BSi2P [I-42d, no. 122], at 12 GPa
functional: r2SCAN
volume change: -7.778 %